* organosilicate glass (SiCOH) with one methyl group to three Si (modelled as Si30C10O55H30), reaction Si-O + HBr → Si-Br + H-O of one molecule with one Si-O bond, at one 1.63 Å bond picked as typical, with the attacked Si bonded to 3 O and 1 C, and the leaving O to 2 Si at an angle of 144° to the bond, at the transition state: r²SCAN+rVV10 (remark: the glass is a bond-switching model; the attacked bond doesn't fully break; a higher saddle may lie on the way) net charge on the attacked Si by Bader partitioning 3.03 e, Bader charge of the leaving oxygen -1.53 e, q_Bader(Br of the molecule) -0.71 e, Bader charge of the transferred hydrogen 0.67 e
* amorphous SiO2 of ordinary density, built by bond switching, reaction Si-O + HBr → Si-Br + H-O of one molecule with one Si-O bond, at one 1.64 Å bond picked for a low transition state, with the attacked Si bonded to 4 O, and the leaving O to 2 Si at an angle of 113° to the bond, in the product: r²SCAN+rVV10 (remark: the glass is a bond-switching model) net charge on the attacked Si by Bader partitioning 3.14 e, Bader charge of the leaving oxygen -1.48 e, q_Bader(Br of the molecule) -0.66 e, Bader charge of the transferred hydrogen 0.63 e